TiAuCu2 (Fm-3m) / DFT (r2SCAN) (remark: doubtful: the cell and its end members may not have kept one structure) / mixing energy relative to AuCu and TiCu in the P4/mmm structure -150.8 meV per atom